{"compound": "Cs2Pb2Se3", "space_group": "I213", "system": "neutral Se vacancy, Se-rich", "method": "r²SCAN+rVV10", "defect formation enthalpy ΔHf [eV]": 2.2}
{"compound": "tetragonal Bi1 La1 Se1", "space_group": "No. 129", "method": "the RPA on formation and cohesion (on r²SCAN's orbitals)", "compound formation energy from RPA total energies [eV atom⁻¹]": -1.56}
{"compound": "monoclinic C3 K1 N3 O4", "space_group": "No. 12", "method": "hybrid DFT (HSE06)", "calculated band gap Eg [eV]": 1.6}
{"compound": "triclinic Mg2 O12 Zr5", "space_group": "No. 2", "system": "neutral missing O atom (VO)", "method": "DFT (r2SCAN)", "change in net spin moment caused by a single vacancy [μ_B]": 0.00}
{"compound": "ZnAlAsS", "space_group": "Pmn21", "method": "DFT (r2SCAN)", "calculated density [g/cc]": 3.91, "energy relative to competing phases [meV/atom]": 0, "cohesive energy per atom [eV atom⁻¹]": 3.52}
{"compound": "orthorhombic Mg3 Ni1 Pr1", "space_group": "No. 65", "method": "DFT (r2SCAN)", "formation enthalpy [eV atom⁻¹]": -0.1}
{"compound": "tetragonal B5 Hf1 Ti4", "space_group": "No. 87", "method": "DFT (r2SCAN)", "formation enthalpy [eV atom⁻¹]": -0.4}
{"compound": "cubic Al3 As4 In1", "space_group": "No. 215", "method": "hybrid DFT (HSE06)", "V/N [Å3/atom]": 24}